Crystal & Space group & Case & Theory & Result \\
\hline
TiW$_{2}$NbSe$_{8}$ & P-6m2 & substitutional In on the W site (InW), doped with 12.5% indium & r²SCAN & density of states within about 0.4 eV of the Fermi level 0.446 states/eV per atom \\
Ir5RhPt2Al8 & Fmmm & - & GGA-PBEsol & density of states within about 0.4 eV of the Fermi level 0.249 states/eV per atom; highest zone-centre vibration of the computed cell 342.2 cm⁻¹; energy of mixing from Rh3PtAl4 and Ir3PtAl4 in the Pmmm structure 0.611 meV/atom \\
CaLaIr$_{4}$As$_{4}$ & P4/mmm & - & r²SCAN & density of states within about 0.4 eV of the Fermi level 0.444 states/eV per atom \\
γ-TiAl & P4/mmm & - & GGA-PBEsol & density of states within about 0.4 eV of the Fermi level 0.891 states/eV per atom \\